Simulation summary

Within r2SCAN meta-GGA, an O atom (bonded to 4 In; 3.37 Å from the defect) at an O vacancy holding one H (charge +1; as H on metal; the missing O was bonded to 3 In; nearest metals In at 2.2 Å, In at 2.2 Å, In at 2.3 Å, In at 3.8 Å and In at 3.8 Å) in amorphous-phase In2O3 (remark: not checked against measurements; a learned potential made the glass; without the cell's charged background, about 0.2 eV higher per unit of positive charge; with the core hole its sign may differ) is found to have an O 1s BE shift (initial state only) vs. mean O BE of the defect-free film of 0.47 eV and an initial-state O 1s core-level shift (CLS) from the same atom's binding energy in the pristine structure of 0.08 eV. the reaction 13/15 Al3Ta(s) + TaF5(g) → 14/15 Ta2Al(s) + 5/3 AlF3(s) was studied in optB88-vdW//rev-vdW-DF2 (remark: this method missed its lab check, putting depositions too far uphill), where its electronic contribution to the reaction energy equals -5.68 eV, its reaction free energy at 200 °C with each gas at 1 bar equals -4.45 eV, its reaction free energy at 300 °C with each gas at 1 bar equals -4.22 eV and its reaction free energy at 400 °C with each gas at 1 bar equals -3.98 eV. Within ωB97M-V//ωB97X-D3(BJ), gaseous GaHEt2 (name: diethylhydridogallium) (remark: not checked against measurements) is found to have an adiabatic ionisation energy of 8.30 eV. Within r2SCAN+rVV10, SiH2I2 adsorbed on bare TiN(100) (1.16 nm² cell) is found to have a shift in the slab cell's dipole moment caused by adsorption (positive end towards vacuum counted as positive) of -1.14 e Å, a work function change ΔΦ on adsorption of 1.75 eV, a ΔZPE for adsorption of -0.03 eV and a molar entropy of adsorption (harmonic) at 250 °C and 1 bar of -165 J/(mol K). Within PBEsol on r2SCAN geometries, a copper-on-carbon substitution in TaC (Fm-3m) (remark: not checked against measurements) is found to have a Cu impurity formation energy, referenced to bulk Cu and diamond of 3.12 eV. Within rev-vdW-DF2, the surface dissociation step Ir(CH2CHCH2)3* + * → Ir(CH2CHCH2)2(CH2CHCH)* + H* on Al/Ir-terminated IrAl(110) (remark: this method puts whole depositions too far uphill) is found to have a reaction energy with each species adsorbed separately of -2.63 eV. the reaction SiClN(CH3)2* → N(CH3)2* + SiCl* on Ru/Si-terminated CsCl-type RuSi(110) was studied in optB88-vdW//rev-vdW-DF2 (remark: the same calculation in rev-vdW-DF2 missed its lab check), where its intrinsic activation energy of the surface step, from the adsorbed reactant equals 1.03 eV. An ordered monolayer of the silanetriol C18H40O3Si (O-H* + R-Si(OH)3 → O-Si(OH)2R* + H2O, R = octadecyl) on 4H-SiC(0001), with one OH on each top Si atom (packing density 3.49 molecules/nm², 2 per supercell) was studied in r2SCAN+rVV10 on rev-vdW-DF2 geometries (remark: not checked against measurements; on the hexagonally stacked one of this polytype's two terraces; the silanes aren't cross-linked; a proton has passed between the heads, so the equation gives their average form), where its per-molecule reaction energy ΔE_r (from the uncoated surface and gaseous reactant, ΔE_r < 0 favorable) equals -1.94 eV. Intact adsorbed aniline on amorphous SiO2 surface at a coverage of 4.1 OH per nm² (coverage = 0.69/nm2) was studied in r2SCAN on r2SCAN+rVV10 geometries (remark: one small patch, and a learned potential made the glass; the surface is metastable, as it has a lower form), where its vacuum-level shift upon adsorption (vs. the adsorbate-free surface) equals 0.00 eV. Within r2SCAN ΔSCF on r2SCAN+rVV10 geometries, an N atom (bonded to O, and to Ru of the surface) of intact adsorbed NO on Ru(0001) surface with a 1/4 ML p(2×2) oxygen adlayer in hcp hollow sites (coverage = 0.99/nm2) is found to have a binding energy of the N 1s photoemission line (zero at the Fermi level, calibrated using one measured line) of 400.32 eV. Within transition-state theory on ωB97M-V//r2SCAN+rVV10, the reaction [C11H19O2]* + HfCp(NMe2)3 → NMe2* + [C11H19O2]Hf(C5H5)(NMe2)2* (HfCp(NMe2)3 = (cyclopentadienyl)tris(dimethylamido)hafnium) at a full inhibitor layer of 2,2,6,6-tetramethyl-3,5-heptanedione (enol) (bound by Hthd + OH* → C11H19O2* + H2O; 1.7 per nm²) on a-HfO2 with a surface OH coverage of 6.7 per nm² (lateral cell area 1.19 nm², under 10 Pa of gas) (remark: not checked against measurements; from a constrained structure, not a true saddle; one patch of a glass that a learned potential made; the final products' energy is unknown; with estimated vibrations) is found to have a log10(net TOF / s⁻¹) at 150 °C, without competing reactions of -48.0, a log10(net TOF / s⁻¹) at 250 °C, without competing reactions of -40.2 and a log10(net TOF / s⁻¹) at 350 °C, without competing reactions of -34.9. Within ωB97M-V//ωB97X-D3(BJ), gaseous Ru(acac)⁺ (triplet, cation of: (acetylacetonato)ruthenium) (remark: the singlet is spin-contaminated, so the true gap is probably about twice this) is found to have a triplet-to-singlet electronic energy change of 0.36 eV. Within LAK on r2SCAN geometries, an O atom (bonded to 2 In and 2 Zn at 1.92 to 2.48 Å) in amorphous In-Ga-Zn-O (In:Ga:Zn = 2:1:3) (quenched sample no. 2, free of defects) (remark: such values missed their lab check; a learned potential made the glass) is found to have a ¹⁷O C_Q of 3.21 MHz. an isolated pair of neutral Br and I atoms (lowest electronic state found, classical scattering by the repulsive part of the potential, by centre-of-mass energy) was studied in scalar-relativistic PBE0 (remark: not checked against measurements), where its momentum-transfer cross section at 100 eV equals 5.34 Å², its momentum-transfer cross section at 300 eV equals 3.31 Å², its momentum-transfer cross section at 1000 eV equals 1.81 Å² and its momentum-transfer cross section at 3000 eV equals 0.943 Å². S-adsorbed bcc Mo(100), 1 S atom per simulation cell (surface cell area 159 Å²) was studied in LAK + Boltzmann transport (remark: the same calculation in r2SCAN missed its lab check; the bare face reconstructs in this cell), where its diffuse scattering fraction 1 - p (0 for specular scattering) equals 0.721, its dρ/d(1/t) per surface in the thick-film limit equals 9.70 μΩ cm nm, its σ_diff per defect equals 14.0 Å² and its Δ(ρt)/n_d with n_d in nm⁻² (clean surface as reference) equals 1.88 μΩ cm nm. Within transition-state theory on r2SCAN+rVV10, the reaction Si-O + HF → Si-F + H-O of one molecule with one Si-O bond in amorphous MgSiO3 (at one 1.62 Å bond picked as typical, with the attacked Si bonded to 4 O, and the leaving O to 1 Si and 2 Mg at angles of 98° and 130° to the bond) (remark: not checked against measurements; a learned potential made the glass; other bonds change too; the search is unsure in glasses with a metal; the highest of 2 saddles; rough, as the saddle's unstable mode wasn't resolved; no tunnelling or back reaction) is found to have a log10 per-bond rate (s⁻¹, equilibrated with 1 bar of gas, 400 °C) of -7.0 and a log10 per-bond rate (s⁻¹, equilibrated with 1 bar of gas, 900 °C) of -1.3. gaseous Rh(C5Me5)(CO) (name: carbonyl(pentamethylcyclopentadienyl)rhodium) was studied in ωB97M-V//ωB97X-D3(BJ) (remark: not checked against measurements; a ground state's spin is unsure), where its IE_v equals 6.21 eV, its adiabatic ionisation energy equals 5.94 eV, its vertical first electron affinity equals 0.80 eV and its adiabatic electron affinity EA_ad equals 1.20 eV. Within HSE06 hybrid DFT, a complex of sulfur at a substitutional site and interstitial chlorine in Si (total magnetic moment 0 μB for q = +1 and 1 μB for q = 0) (remark: it has rearranged away from the named sites; such values missed their lab check) is found to have a Franck–Condon shift d_FC in charge state +1, from the geometry of charge state 0 of 0.45 eV. the gas-phase ion-pair formation e⁻ + AlCl(OSiMe3) → AlCl⁻ + OSiMe3⁺ (rearranged) + e⁻ was studied in CCSD(T)//ωB97X-D3(BJ) (remark: not checked against measurements), where its thermochemical threshold E_th(0 K) equals 9.60 eV. Within ωB97M-V//ωB97X-D3(BJ), the gas-phase dissociative ionization e⁻ + SiMe3(OEt) → SiMe3⁺ + OEt + 2 e⁻ (remark: not checked against measurements; a structure keeps a stray imaginary mode) is found to have a thermochemical threshold E_th(0 K) of 11.10 eV. Rh2BaGe2 (I4/mmm) (DFT-r2SCAN optimised crystal structure) was studied in HSE06 hybrid DFT, where its product of bulk resistivity and electron mean free path for current along a, with constant mean free path equals 39.5 ×10⁻¹⁶ Ω m², its c-axis ρ₀λ figure of merit in the constant-mean-free-path approximation equals 24.4 ×10⁻¹⁶ Ω m² and its ρ_0λ from the directionally averaged conductivity in the constant-mean-free-path approximation equals 32.7 ×10⁻¹⁶ Ω m². a bilayer of PtSSe (S-Pt-Se from the bottom) on H-MoTe2 midway between AbA BaC and AbA CbA stacking (sites labeled bottom to top, uppercase for anions and lowercase for cations, strained to the same lattice parameter) was studied in optB86b-vdW (remark: not checked against measurements; sensitive to the choice of valence shells), where its total energy minus that of the AbA BaC stacking sequence equals 23.24 meV per unit cell and its distance from the top atomic plane of the lower layer to the bottom atomic plane of the upper layer equals 3.215 Å. Within ωB97M-V/SMD//B3LYP-D4, the cleavage of the Zr–O bond by H3PO4 in water for the Zr(OH)3-OZr(OH)3 cluster model of ZrO2 (3 additional explicit water molecules, 1 M etchant, pathway in which the metal first binds the incoming group) (remark: this method missed its lab check; includes the metal's uptake of water; the metal may hold too few waters; forms with a further bridge, which can be much lower, were left out) is found to have an electronic energy of the third intermediate relative to the separated reactants (with the bond whole and a new group other than water on the metal) of -189.1 kJ/mol, an electronic energy of the fourth intermediate relative to the separated reactants (with the bond whole and a new group other than water on the metal) of -214.5 kJ/mol, an electronic energy of the fifth saddle point (breaking of the zirconium–oxygen bond) measured from the separated-reactant limit of -144.3 kJ mol⁻¹ and an electronic energy of the product complex relative to the isolated reactants of -172.0 kJ mol⁻¹. A complex of a carbon-on-nitrogen substitution and a nitrogen vacancy in beta-Si3N4 (P63/m) (charge +1, spin 1/2, on the N site with 3 Si at a mean 1.74 Å and the N site with 3 Si at a mean 1.74 Å, about C1 symmetry, nucleus: C with 3 Si at 1.82 to 1.85 Å, part of the defect and with the most spin) was studied in r2SCAN on HSE06 geometries (remark: this charge is never the stable one), where its spin-up minus spin-down electron count in the atom's Voronoi cell equals 0.771 electrons. (CH3)3CNH(ads) → (CH3)3CN(ads) + H(ads) on Si-terminated tetragonal WSi2(112) was studied in optB88-vdW//rev-vdW-DF2 (remark: not checked against measurements), where its reaction energy with each species adsorbed separately equals -0.16 eV. Within TASK, C on O's site near the interface of amorphous SiO2 on amorphous InGaZnO4 (model 2) (2.0 Å into the amorphous InGaZnO4 from interface 1) (remark: one site in one model; the glass itself may hold the carrier; includes a wider rearrangement of the stack; the same calculation in HSE06 missed its lab check) is found to have a +1/0 trap level above the valence band edge of amorphous InGaZnO4 of 2.03 eV. [001](100) slip in GaRu (Pm-3m) was studied in RPBE on r2SCAN geometries (remark: not checked against measurements), where its unstable SFE with out-of-plane relaxation only equals 1087 mJ/m². Within RPBE//rev-vdW-DF2, the reaction of adsorbed MoBr4 with adsorbed H to form adsorbed MoBr3 and adsorbed HBr on the Si-terminated (112) surface of MoSi2 in the tetragonal structure (remark: only an estimate, as no saddle converged; further bonds break past the saddle) is found to have a reaction barrier referenced to the separately adsorbed reactants of 1.46 eV. the second transition state in the aqueous cleavage of the Si-Si bond of Si(OH)3-SiH3 (a cluster model of silicon) by HF (2 further explicit waters, etchant at 1 mol/L, associative path; at this point: Si-Si breaks and 2 H transfers) was studied in ωB97M-V/SMD//B3LYP-D4, where its Wiberg bond order (WBO) of the silicon–silicon bond to the leaving group equals 0.14, its IAO net charge q(Si) of the central atom equals 1.96 e and its leaving Si atom charge (IAO) equals -0.30 e. Within DD-PBE0, an interstitial N2 molecule in amorphous In-Ga-Zn oxide (In:Ga:Zn = 3:1:2) (E_F = E_CBM, with respect to N2(g), site bordering a void, geometry at charge 0: N2 molecule, one N with d(N–In) = 2.56 Å, the other without metal bonds) (remark: a learned potential made the glass; not checked against measurements; without dispersion; one site in one model) is found to have a formation energy of the defect in the 0 charge state of 1.47 eV. the reaction of [Ni(H2O)6]²⁺ with CHN4⁻ in water to give [Ni(CHN4)(H2O)5]⁺ and H2O (ligand, in any protonation state: tetrazolate) was studied in r2SCAN-D4/SMD//B3LYP-D4 with no outer waters (remark: the same calculation in ωB97M-V/SMD missed its lab check; the method's mean absolute error on like measurements is 8.8 log units), where its log K for binding at 25 °C equals 8.2. a Si dangling bond backed by two O and one Si near the SiO2/Si(110) interface (1.4 Å into the amorphous SiO2 from interface 1, total charge 0, reaction: Si• + H2O → Si-OH + H) was studied in r2SCAN meta-GGA (remark: one path at one site in one model; the released atom ends up bonded, not free; an end point may not be fully relaxed; more than one step, with one saddle converged; the path dips below its start; only H's modes are counted; not checked against measurements), where its vibrational zero-point term in the forward activation barrier for ¹H equals -0.232 eV, its ZPE(TS) − ZPE(initial state), D isotope equals -0.164 eV, its zero-point vibrational energy correction to the reverse activation barrier, ordinary hydrogen (¹H) equals -0.045 eV, its ZPE(transition state) − ZPE(final state) for deuterium equals -0.032 eV, its change in reaction energy due to zero-point energy, for hydrogen equals -0.188 eV and its ΔE_ZPE (reaction, D) equals -0.133 eV.